Q: What does r2SCAN give for the (100) surface plane of tetragonal Ti2TaNi2Al5 intermetallic (P4/mbm) (17.2 Å slab)?
A: The mean distance to the nearest neighbour is 2.479 Å, the distance between the film's outermost nuclei is 16.53 Å and the shortest distance between two atoms is 2.281 Å.

Task: estimate the r2SCAN result for the (100) surface plane of tetragonal YAu2Al2 intermetallic (I4/mmm) (4.1 Å slab).
Answer: mean distance to the nearest neighbour 2.653 Å, distance between the film's outermost nuclei 2.387 Å and shortest distance between two atoms 2.558 Å